DFT results

r2SCAN meta-GGA gives YScLi<sub>2</sub>Se<sub>4</sub> (P2/m) a lowest optical phonon frequency at Γ (imaginary shown as negative) of 78.33 cm^-1, a relative permittivity ε<sub>r</sub> (electronic contribution, averaged over directions) of 6.539 and a mean long-wavelength refractive index of 2.557. DFT (PBEsol) predicts that YCsTeSe (R3m) (keeping the CsAcTeSe lattice) has a lowest optical phonon frequency at Γ (imaginary shown as negative) of 37.79 cm^-1, a relative permittivity ε<sub>r</sub> (electronic contribution, averaged over directions) of 5.849, a mean long-wavelength refractive index of 2.418 and an optical anisotropy Δn (n<sub>e</sub> − n<sub>o</sub>) of -0.330. DFT (PBEsol) gives BiRb<sub>2</sub>CsF<sub>6</sub> (R3) (-0.5% (0001) biaxial strain) a lowest optical phonon frequency at Γ (imaginary shown as negative) of 60.22 cm^-1, a relative permittivity ε<sub>r</sub> (electronic contribution, averaged over directions) of 2.274, a mean long-wavelength refractive index of 1.508 and an optical anisotropy Δn (n<sub>e</sub> − n<sub>o</sub>) of -0.014. PET-OMat-S (machine-learned potential) predicts that IrY<sub>2</sub>Si (Amm2) (under uniaxial strain of -1% in the [001] direction) has a lowest optical phonon frequency at Γ (imaginary shown as negative) of 93.76 cm^-1. DFT (PBEsol) predicts that Zn3S2Te (I-4m2) (-1% uniaxial strain along [001]) has a lowest optical phonon frequency at Γ (imaginary shown as negative) of 62.39 cm^-1, a mean κ<sub>lat</sub> (T = 300 K) of 12.13 W/(m K), a lattice thermal conductivity κ<sub>⊥</sub> (normal to c) at 300 K of 14.00 W/(m K) and an average κ<sub>L</sub> at 300 K (isotopically pure) of 12.80 W/(m K). DFT (PBEsol) gives CuIr<sub>2</sub>Hf<sub>3</sub> (P4/mmm) a lowest optical phonon frequency at Γ (imaginary shown as negative) of 68.02 cm^-1. r2SCAN meta-GGA predicts that CdMgGe<sub>2</sub>P<sub>4</sub> (I-4) (keeping the MgCdSi<sub>2</sub>P<sub>4</sub> lattice) has a lowest optical phonon frequency at Γ (imaginary shown as negative) of 76.22 cm^-1, a relative permittivity ε<sub>r</sub> (electronic contribution, averaged over directions) of 9.282 and a mean long-wavelength refractive index of 3.047. DFT (PBEsol) predicts that CoNbSi (F-43m) has a lowest optical phonon frequency at Γ (imaginary shown as negative) of 292.8 cm^-1 and an optical anisotropy Δn (n<sub>e</sub> − n<sub>o</sub>) of 0.000. PET-MAD-S 1.6 (machine-learned potential) gives ordered Sc<sub>0.5</sub>Al<sub>0.5</sub>N (P4/mmm) (+0.8% (001) biaxial strain) a lowest optical phonon frequency at Γ (imaginary shown as negative) of 151.6 cm^-1. DFT-LDA gives B3 zinc oxide (ε = -2.4% along [110], all other strain components zero) a lowest optical phonon frequency at Γ (imaginary shown as negative) of 414.4 cm^-1. DFT (PBEsol) gives SnGe13 (I-4m2) a lowest optical phonon frequency at Γ (imaginary shown as negative) of 42.56 cm^-1, a mean κ<sub>lat</sub> (T = 300 K) of 23.60 W/(m K), a lattice thermal conductivity κ<sub>⊥</sub> (normal to c) at 300 K of 27.30 W/(m K) and an average κ<sub>L</sub> at 300 K (isotopically pure) of 25.56 W/(m K). HSE06 hybrid DFT predicts that Cs4Na2Li2TeSe3 (Fmm2) (at 6 GPa) has a lowest optical phonon frequency at Γ (imaginary shown as negative) of 52.89 cm^-1.